Na2ZnSnCl6 (R3) (in the unit cell of Na2CdSnCl6) was studied in PET-MAD-S 1.6 (machine-learned potential) (remark: without LO-TO splitting), where its highest-frequency Γ mode without LO–TO splitting equals 263 1/cm.